Formula	Space group	System	Theory	Result
Ca4Ga2N	I41/amd	(101) surface, 9.3 Å film	PBEsol	⟨dNN⟩ 2.434 Å; separation of the film's two opposite outermost atomic planes 9.067 Å; separation of the closest pair of atoms 2.278 Å
Ti5In	-	(010) film, about 12 Å thick, with Zr for the outermost Ti	PBEsol	⟨dNN⟩ 2.863 Å; vertical distance between the top and bottom atoms 10.67 Å; nearest-neighbour separation between a substitutional atom and the host film 2.969 Å